DFT results

Compound & Symmetry & System & Theory & Relative temperature coefficient of the electron-phonon resistivity, d(ln ρ)/dT, at room temperature [% per K] \\
\hline
hexagonal Hf$_{3}$AlB$_{8}$ & P6/mmm & spin-orbit: if heavy & Ziman's formula (on r²SCAN's electron-phonon coupling, with PBEsol's spin-orbit correction) & 0.511 \\
orthorhombic TaV$_{3}$B$_{6}$ & Amm2 & spin-orbit: if heavy & Ziman's formula (on r²SCAN's electron-phonon coupling, with PBEsol's spin-orbit correction) & 0.465 \\